## Co2Pt2Ni7 [C2/m]
DFT-PBEsol results
minimum optical phonon frequency ω_min at the Γ point (imaginary modes negative): 94.78 1/cm

## intermetallic Ru7CoAl8 [Cmmm], copper on the ruthenium site (site 1 of 4), sublattice concentration 1/14
HISS results
DOS near EF (about ±0.4 eV): 0.306 states/eV per atom